First-principles data

| crystal | space group | case | method | computed direct gap E_g,dir [eV] |
|---|---|---|---|---|
| Sn3Ge2Si | Cm | (010) surface, 6.4 Å film, hydrogen-capped | r2SCAN | 1.750 |